Compound & Symmetry & Case & Theory & Remark & Result \\
\hline
intermediate in the aqueous oxidation of the Si-Ge bond of SiH(GeH3)2-GeH3 (a cluster model of SiGe) by H2O2 with NH3 & - & 3 further explicit waters, etchant at 1 mol/L, its parts already together, multistep oxidation; at this point: adduct & ωB97M-V/SMD//B3LYP-D4 & - & WBI of the Si–Ge bond to the leaving group 0.92; IAO partial charge of the central Si 0.46 e; q$_{IAO}$(leaving Ge) 0.17 e; Si-O WBO (newly formed bond) 0.36 \\
SiH2I adsorbed on Si-terminated PtSi(011) (axes b < a < c) precovered with 5.1 F per nm² & - & 1.58 nm² cell & optB88-vdW//rev-vdW-DF2 & the same calculation in rev-vdW-DF2 missed its lab check on clean surfaces & ΔE$_{f}$ (vs. SiH$_{4}$(g), HI(g), H$_{2}$(g)) -1.21 eV; weakening of adsorption relative to the clean surface (positive if weaker) 0.61 eV \\
thermal ALD of NiSi on Ni/Si-terminated NiSi(010) (axes b < a < c) from Ni(EtCp)2, then SiCl4, then H2 & - & doses: 10 Pa for 2 s then 100 Pa for 10 s then 100 Pa for 10 s, with 5 s purges & a mean-field microkinetic model on RPBE//rev-vdW-DF2 (worse than guessing on published processes) & this model missed its lab check; may include a sideways shift of the top layer, which this method favours; growth from the precursor alone may be false; the model has no sink for the precursor's carbon, so any that stays limits growth; no growth of NiSi; that may be false, as this functional puts deposition too far uphill & net GPC (Ni, 400 °C) 0.00 atoms/nm²; net GPC (Si, 400 °C) 0.00 atoms/nm² \\
m-ZrO$_{2}$ & - & Y–La defect pair (Y$_\text{Zr}$–La$_\text{Zr}$), charge -1, spin 1/2, about C1 symmetry, nucleus: Zr with 7 O at 2.02 to 2.37 Å, 2.08 Å from the atom with the most spin & DD-PBE0 on HSE06 geometries & this charge is never the stable one; the isotropic part is numerically unsure by about 3 MHz; the isotropic part lacks core polarization & isotropic hyperfine parameter a for zirconium-91 14.7 MHz \\
AlN:Mg,Ti (16.7 and 16.7 cat%, respectively), layered hexagonal structure with the layers fixed flat & - & ε$_{xx}$ = ε$_{yy}$ = 0% referred to the wurtzite phase's (0001) plane, one SQS realization, Al$_{32}$Mg$_{8}$Ti$_{8}$N$_{48}$ & r2SCAN+rVV10 & - & average Bader charge of Al 2.52 e; average Bader charge of Mg 1.70 e; average Bader charge of Ti 2.04 e; average Bader charge of N -2.30 e \\
shorted Hf$_{0.5}$Zr$_{0.5}$O$_{2}$ FeCAP (Pca21 phase, (001) orientation) with RuAl(110) on both sides & - & d = 8 cation planes, ordered, CsCl-type RuAl strained to the film, ideal abrupt interfaces, one domain, P counted from cubic fluorite, top-interface coverage of 1/2 added O per outermost cation, polarized toward the top interface & r2SCAN+rVV10 & not checked against measurements; includes any change in the interface's reconstruction & relative formation energy ΔE$_{f}$ (stoichiometric interface as zero, O$_{2}$ reservoir at 0 K, uncorrected) -4.06 eV per O added \\
fluorinated anatase TiO2(101), with 5.2 terminal F and 5.2 bridging F per nm² & - & C atom (bonded to H and 2 O) of intact adsorbed HCOOH, coverage 0.86 per nm² & r2SCAN ΔSCF on r2SCAN+rVV10 geometries & not checked against measurements & initial-state term of the C 1s core-level binding-energy shift relative to C with one H and 2 O neighbours in gaseous HCOOH 2.31 eV \\
[TiO(C$_{2}$H$_{3}$O$_{2}$)$_{2}$(OH)$_{2}$]2− in water & - & distorted octahedral, singlet, ligand bound by 3 carboxyl O; ligand, in any protonation state: acetate & B3LYP-D4/C-PCM with no outer waters & - & O-H bond distance (most positive H) 0.969 angstrom; zero-point energy correction 341.1 kJ/mol; coordination number of the Ti center 6 \\
borophosphosilicate glass (BPSG) with 3 B and 2 P atoms per 14 Si atoms (Si$_{28}$B$_{6}$P$_{4}$O$_{75}$ cell) & - & reaction Si-O + HCl → Si-Cl + H-O of one molecule with one Si-O bond, for one 1.62 Å Si–O bond chosen for its low-energy transition state, attacked Si coordinated by 4 O, leaving O by 2 Si, Si–O–Si angle 137° & transition-state theory on r2SCAN+rVV10 & not checked against measurements; the glass is a bond-switching model; rough, as the saddle's unstable mode wasn't resolved; a higher saddle may lie on the way; no tunnelling or back reaction & log10 of the frequency factor in s⁻¹ at 25 °C, zero-point term included 11.3; log10 of the reaction rate constant k in s⁻¹ at 400 °C, starting from the molecular precursor state beside the bond 1.8; log10(r/s⁻¹) for the per-bond rate r at 400 °C and an equilibrium gas pressure of 1 bar -1.3; log10 of the frequency factor in s⁻¹ at 400 °C, zero-point term included 11.7; log10 of the reaction rate constant k in s⁻¹ at 900 °C, starting from the molecular precursor state beside the bond 6.1; log10(r/s⁻¹) for the per-bond rate r at 900 °C and an equilibrium gas pressure of 1 bar 1.5 \\
a Si dangling bond (backed by three Si) near the interface of HfSiO4 on Si(001) & - & 0.5 Å into the Si from interface 2, the lower (001) face of Si against HfSiO4, total charge 0, reaction: Si-Cl + H2O → Si-OH + HCl & HISS & one path at one site in one model; not checked against measurements & initial-state energy E$_{IS}$ referenced to the isolated neutral passivated dangling bond and H$_{2}$O(g) -0.51 eV; final-state energy E$_{FS}$ measured from the neutral passivated site and gas-phase H$_{2}$O at infinite separation 0.87 eV \\
amorphous InGaZnO$_{4}$ slab bearing 6.9 OH per square nanometer of surface & - & band of the bend of OH bonded to Ga (the higher in wavenumber of 2 such; one mode per cell) at the reacting site after the step O-ZrCl3* + H2O → O-ZrCl2(OH)* + HCl (earlier: ZrCl4 binds at O-H and loses Cl as HCl), supercell cross-section 1.2 nm² & r2SCAN+rVV10 & such values missed their lab check in r2SCAN+rVV10; one small patch, and a learned potential made the glass; other bonds also changed, which the equation doesn't show; the product may have lower forms & harmonic frequency 948 cm^-1; ν̃_harm with H replaced by ²H 713 cm^-1 \\
reaction SiH$_{3}$CH$_{3}$* → SiH$_{2}$CH$_{3}$* + H* on Co/Si-terminated CoSi(100) precovered with 1.9 (Cp) per nm² & - & cell cross-section 1.56 nm^2 & optB88-vdW//rev-vdW-DF2 & not checked against measurements; it may split as it lands & ΔE$_{r}$ (each adsorbed species calculated separately) -0.26 eV \\
P_Ru substitutional defect in amorphous Ru$_{50}$Ti$_{50}$ & - & site-averaged & PBEsol on r2SCAN geometries & not checked against measurements; a learned potential made the glass; sites were chosen for an easy hop of the host's atom & binding energy to a neighboring Ru vacancy (positive = attractive) 0.09 eV; migration barrier into a neighboring Ru vacancy 0.47 eV \\
amorphous phase of Si$_{4}$O$_{5}$N$_{2}$ & - & reaction Si-N + HCl → Si-Cl + H-N of one molecule with one Si-N bond, single site selected for low E$_{TS}$, d(Si–N) = 1.75 Å, attacked Si bonded to 2 O + 2 N, leaving N to 3 Si, ∠Si–N–Si = 115° and 129° from this bond & r2SCAN on r2SCAN+rVV10 geometries & the same calculation in r2SCAN+rVV10 missed its lab check on reaction energies; a learned potential made the glass; the attacked bond doesn't fully break & reaction energy relative to the gas-phase molecule and the pristine glass (negative = exothermic) 0.04 eV \\
IrH(CO)$_{4}$* + O* → IrH(CO)$_{3}$* + CO$_{2}$* on Ir(111) predosed to 7.4 O per nm² & - & cell cross-section 1.61 nm^2 & rev-vdW-DF2 & the barrier may be too low, as DFT didn't follow the whole path; DFT didn't follow the whole path; an earlier saddle may be higher & d(Ir–C) at the transition state for the bond being cleaved 2.68 angstrom; carbon-oxygen distance in the activated complex (bond being formed) 1.92 angstrom; imaginary frequency of the transition state (magnitude, rigid slab) 328 cm^-1; net charge on the adsorbate at the saddle point (Bader partitioning) -0.56 e; ΔE$_{ZPE}$‡ for the forward reaction 0.00 eV \\
reaction HfCp2Cl2* → HfCpCl2* + (Cp)* on Hf/N-terminated HfN(100) & - & - & rev-vdW-DF2 & this method puts whole depositions too far uphill & ΔE$_{r}$ (each adsorbed species calculated separately) -1.51 eV \\
Ca/Ge co-substituted wurtzite GaN with cation-site fractions of 4.17% Ca and 4.17% Ge & - & stress-free, Ga$_{44}$Ca$_{2}$Ge$_{2}$N$_{48}$ SQS supercell, one configuration & DFT (PBEsol) & not checked against measurements & basal-plane static dielectric constant at fixed strain 10.34; c-axis static dielectric constant, strain-clamped 11.41 \\
OH⁻-induced Si-H bond rupture in the SiH$_{2}$(CH$_{3}$)-H cluster of hydrogen-rich SiC or SiCO in water & - & 3 additional explicit water molecules, 1 M etchant, associative mechanism & ωB97M-V/SMD//B3LYP-D4 & this method missed its lab check & electronic energy of the pre-reaction complex with respect to the separated reactants -15.4 kJ/mol; electronic energy of TS1 (Si–O bond formation) relative to the isolated reactants -3.5 kJ/mol; electronic energy of the first intermediate (adduct) relative to the separated reactants -15.2 kJ/mol; electronic energy ΔE of the second TS (rupture of the Si–H bond) measured from the separated reactants 15.0 kJ/mol; electronic energy change from the isolated reactants to the second intermediate (bond cleaved, center bearing a new group) -12.7 kJ/mol; ΔE(TS3, H transfer) relative to isolated reactants -2.2 kJ/mol \\
H/Ge(100)-(2×1) at 1 ML coverage (one H on each dimerized Ge) & - & band of the rock of CH3 bonded to N (mixed with the rock of CH3 bonded to C; the lower in wavenumber of 2 such; 2 modes per cell) at the reacting site after the step Ge-H* + Hf(NEtMe)4 → Ge-NEtMe* + HfH(NEtMe)3, supercell cross-section 1.3 nm² & rev-vdW-DF2 & the product may have lower forms & harmonic freq. (intensity-weighted avg.) 1093 cm^-1 \\
bromellite (BeO) & - & Li–B defect pair (Li$_\text{Be}$–B$_\text{Be}$), ground-state structure at each charge state q & HSEsol & the pair may not be bound; its two charges lie on unlike sites or axes; not checked against measurements & transition level ε(0/-2) measured from the VBM 8.08 eV; linear pressure coefficient of ε(0/-2) − E$_{VBM}$ 28 meV/GPa; ∂(E$_{CBM}$ − ε(0/-2))/∂P 21 meV/GPa \\
Sn ad-cluster of 3 atoms on Pt(111) & - & most stable cluster geometry obtained, surface reaction not included & RPBE & the same calculation in r2SCAN+rVV10 missed its lab check & E$_{b}$/n relative to isolated adatoms (positive = attractive) -0.19 eV; energy cost of splitting off one atom as an isolated adatom -0.34 eV; per-atom atomisation energy of the adsorbed cluster into gas-phase atoms, leaving the clean slab 4.32 eV \\
h-BN & - & C–Be defect pair (C$_\text{B}$–Be$_\text{B}$), at the measured lattice, charge -1, spin 1/2, about Cs symmetry, nucleus: B with 3 N at 1.40 to 1.48 Å, 2.54 Å from the atom with the most spin & PBEsol on HSE06 geometries & - & a$_{iso}$(¹¹B) 2.67 MHz; dipolar hyperfine coupling T of ¹¹B (A∥ = a$_{iso}$ + 2T) 2.85 MHz; ¹¹B quadrupolar coupling constant C$_{Q}$ 3.05 MHz; net unpaired spin inside the atomic Voronoi polyhedron 0.045 electrons \\
4H-SiC & P63mc & B on C's site next to Sc on Si's site, 4H polytype, charge -1, spin 1/2, on the hexagonal site of C and the quasi-cubic site of Si, about Cs symmetry & PBEsol on HSE06 geometries & - & combined contribution of all boron atoms to the net spin magnetisation 0.49 electrons; combined contribution of all carbon atoms to the net spin magnetisation 0.20 electrons; combined contribution of all scandium atoms to the net spin magnetisation 0.20 electrons; combined contribution of all silicon atoms to the net spin magnetisation 0.11 electrons \\
amorphous multicomponent oxide with In, Ga and Zn cations in a mole ratio of 3:2:1 & - & defects: none & r2SCAN meta-GGA & such values missed their lab check, which had only other elements; a learned potential made the glass & ¹¹⁵In C_Q magnitude averaged over sites and over 8 quenched models 205 MHz; site-averaged absolute QCC (C_Q) of In-115, minimum among 8 quenched structures 188 MHz; average absolute indium-115 quadrupole coupling constant C_Q (largest of 8 quenched samples) 221 MHz; 1σ spread in mean magnitude of C_Q for ¹¹⁵In between 8 independently quenched samples 13 MHz \\